We ran r²SCAN on HgZn₂FeS₄ in #115 and found that its density is 5.10 g/cm³, its energy above competing phases is 46 meV/atom and its cohesive energy is 3.13 eV/atom.
When CuMnO₃ in #2 is calculated with r²SCAN, the net moment is 0.40 μB/atom.
When Pr₅Th₃S₆ in #166 (NSP calculation) is calculated with r²SCAN+rVV10, the bulk modulus is 88 GPa.
When PtZn₂In in #63 is calculated with r²SCAN, the bulk modulus is 80 GPa.
When Ta₅Co₃Sn₄ in #215 is calculated with r²SCAN, the density is 11.39 g/cm³, the energy above competing phases is 362 meV/atom, the cohesive energy is 5.43 eV/atom and the states at Fermi level is 0.73 per eV per atom.
When LiGaO₂ in #152 is calculated with r²SCAN, the net moment is 0.00 μB/atom.
We ran r²SCAN+rVV10 on RbScO2 in R-3m and found that its energy of formation is -3.01 eV/atom.
When RbKNaSb in #164 is calculated with HSEsol, the calculated band gap is 0.90 eV.